Calculated properties

1. trigonal Sc3GaCN (P-3m1, trigonal), Zn atom occupying a Ga lattice site (Zn_{Ga}), 1 in every 6 substituted: r²SCAN N(E) within ~0.4 eV of EF 0.532 states/eV per atom
2. rhombohedral Mo3Se3I (R-3, rhombohedral), neutral Mo-site vacancy (V_{Mo}), 28 atoms per supercell: HSE (remark: doubtful: the average over energy may be far from the value at the Fermi level itself, and can even change the other way) N(E) within ~0.4 eV of EF 0.211 states/eV per atom